## Sn-substituted Pca2₁ ZrO2, 6.25% of cation sites, ε_biax = 0%, (001) film, one Zr30Sn2O64 SQS, monodomain, axes: 1 long, 3 along P (P = 0 in fluorite)
LDA results
remark: not checked against measurements
piezoelectric strain coefficient d33,f of a clamped thin film, normal to the film plane: -5.40 pm/V

## neodymium-doped ZrO2 in the polar Pca2_1 phase, Nd on 6.25% of cation sites with compensating V_O on 1.56% of O sites, ε_biax = -2%, (111) film, one Zr30Nd2O63 SQS, monodomain, axes: 1 long, 3 along P (P = 0 in fluorite)
r2SCAN results
remark: not checked against measurements; functionals disagree widely
piezoelectric strain coefficient d33,f of a clamped thin film, normal to the film plane: -5.31 pm/V

## polar orthorhombic ZrO2 (space group Pca2_1) with 3.12% of the cations replaced by Si and 3.12% by Ce, zero stress, single Zr30SiCeO64 SQS, single domain, axis 1 ∥ long axis, axis 3 ∥ P (fluorite reference)
HSE06 results
remark: not checked against measurements
piezoelectric strain coefficient d33,f of a laterally clamped film, along c: -4.24 pm/V

## polar orthorhombic HfO2 (space group Pca2_1) with 12.5% of the cations replaced by Al and 6.25% by Mo, zero stress, single Hf26Al4Mo2O64 SQS, single domain, axis 1 ∥ long axis, axis 3 ∥ P (fluorite reference)
r2SCAN results
remark: not checked against measurements
piezoelectric strain coefficient d33,f of a laterally clamped film, along c: -6.13 pm/V